Q: What does rVV10 give for ZrSnSe₃Te (P3m1)?
A: The density of states N(E) averaged over approximately E_F ± 0.2 eV is 0.146 states/eV per atom, the G_VRH is 17.00 GPa, the aggregate Young's modulus Y (VRH) is 43.52 GPa, the elastic stiffness c11 is 85.92 GPa, the elastic stiffness c12 is 25.06 GPa and the elastic stiffness c13 is 15.61 GPa.

Q: What does optB86b-vdW give for Sc₂MgCAs (P4/mmm) (cell parameters taken from MgSc₂CSb)?
A: The density of states N(E) averaged over approximately E_F ± 0.2 eV is 0.432 states/eV per atom.